First-principles data

A surface Cu atom (bonded to 9 Cu, and to Si of the adsorbate; level with the adsorbate-free surface's top heavy atom) beside reacted SiMeCl3 (split into CH3Cl2Si (on Cu) and Cl (on Cu)) on bare Cu(111) (coverage 1.14 per nm²) was studied in PBEsol ΔSCF on r2SCAN+rVV10 geometries (remark: its lab check passed, but had no case like this; other products may be lower), where its Cu 2p3/2 core-level binding energy (CLBE, Fermi-level reference, aligned to one measured peak) equals 933.24 eV and its copper 2p3/2 core-electron binding energy shift (ΔCEBE) from the same level in the substrate equals 0.42 eV.